Simulation summary

TaNbNi2Si2 (Pmn21), at 16 GPa; DFT-HSE06; calculated band gap 0.0 eV
CrAl4 (I4/m); DFT (LDA); volume 14 Å³/atom